Task: estimate the rev-vdW-DF2 result for an ordered monolayer of the amine C18H39N (R-NH2 → RNH2*, R = octadecyl) on bare Rh(111) (4.02 molecules per nm², 1 per cell) (remark: this kind of calculation missed its lab check; such changes were mostly too negative).
Answer: change in work function after coating (Δφ) -2.88 eV

Task: estimate the r2SCAN+rVV10 on rev-vdW-DF2 geometries result for an ordered monolayer of the alcohol C10H5F17O (R-OH → RO* + H*, R = 1H,1H,2H,2H-perfluorodecyl, H* on a surface anion) on bare monoclinic ZrO2(001) (1.86 molecules per nm², 1 per cell) (remark: this kind of calculation missed its lab check; such changes were mostly too negative; the surface may rebuild to a lower form; the reference surface relaxed to a lower form).
Answer: ΔWF upon coating (vacuum-level offset, band bending not included) -0.71 eV

Q: What does BEEF-vdW on rev-vdW-DF2 geometries give for an ordered monolayer of the carboxylic acid C5H10O2 (R-COOH → RCOO* + ½ H2, R = butyl) on bare Al(111) (3.63 molecules per nm², 1 per cell) (remark: this kind of calculation missed its lab check; such changes were mostly too negative; a thicker slab binds a little more weakly)?
A: The change in work function after coating (Δφ) is -1.20 eV.